DFT results

compound	case	method	result
gas-phase formation of SiBr(CH₃)₃ and Al(CH₃)₂Br from SiBr₂(CH₃)₂ and Al(CH₃)₃ via ligand exchange	-	ωB97X-D3(BJ)	Si–Br interatomic distance for the bond that reacts in the first reactant 2.22 angstrom; MBO(Si–Br) for the reacting bond in the first reactant 1.14; Hirshfeld atomic charge on silicon in reactant 1 0.34 e; reacting Al-C bond distance in reactant 2 1.96 angstrom; Mayer bond order of the reacting Al-C bond in the second reactant 1.05; Hirshfeld partial charge on the Al atom of the second reactant 0.59 e
SiBr₂(OH)₂···H₂O precursor complex on the gas-phase protolysis pathway to SiBr(OH)₃ + HBr	total electron spin 0	ωB97X-D3(BJ)	Si–Br distance (bond broken in the reaction) 2.22 angstrom; Mayer bond order of the Si–Br bond broken in the reaction 1.12; H–O distance (bond broken in the reaction) 0.97 angstrom; Mayer bond order of the H–O bond broken in the reaction 0.98; silicon–oxygen distance for the bond that the reaction forms 3.39 angstrom; MBO of the Si–O bond that forms in the reaction 0.06